With TASK on r2SCAN+rVV10 geometries, we obtain for a metal-ferroelectric-metal stack of (001)-oriented P4mm BaTiO3 and Au(001) electrodes at zero bias (17 cation planes thick, ending in TiO2, fcc Au strained to fit the film, abrupt single-domain model) (remark: not checked against measurements; sensitive to the k-mesh; carriers spilled into the film in r2SCAN+rVV10, so barriers and fields reflect a pinned band edge, not the interface) a through-thickness electric field in the film (positive along P, negative against it) of -0.7 MV/cm.
Calculations on an N atom (in C6H18HfN3; bonded to 2 C and Hf; N-C 1.45 Å, N-Hf 2.07 Å) of the adsorbed product of the step N-H* + Hf(NMe2)4 → N-Hf(NMe2)3* + HNMe2 on a-Si3N4 with 4.3 NH2/nm² and 4.3 NH/nm² (adsorbed at a surface density of 0.86 × 10¹⁴ per cm²) with PBEsol ΔSCF on r2SCAN+rVV10 geometries (remark: its lab check passed, but had no case like this; one small patch, and a learned potential made the glass; the surface is metastable, as it has a lower form; the product may have lower forms) yield a N 1s BE (vs. E_vac of the adsorbate-free surface, one-point calibration to experiment) of 402.06 eV and an E_B(N 1s) − E_B(substrate N 1s) of 0.89 eV.